First-principles data

Crystal, System, Functional, Ionization potential [eV]
tin magnesium oxide SnMgO₂, "2D form, -1% biaxial strain in its plane", GGA-PBEsol, 5.21